Task: estimate the HISS+SOC result for Pb2Zn2SSe3 in R3m (on the lattice of Pb2Cd2SSe3).
Answer: computed lowest direct bandgap 1.603 eV

Q: What does r2SCAN+D3(BJ) give for C6Cl4S4 in P21/c?
A: The me* is 1.44 m₀.

Task: estimate the HSE06 result for CaYCo2Al in Imm2, #44 (remark: doubtful: it relaxed to a cell whose proportions differ from the given one's by over 8%).
Answer: Debye temperature from elastic wave velocities 324.2 K

Task: estimate the HSE06 result for LaCuAuSn2 in I-4m2, #119 (constrained to the LaCuAuGe2 lattice).
Answer: electronic density of states near the Fermi level (within about 0.2 eV) 0.196 states/eV per atom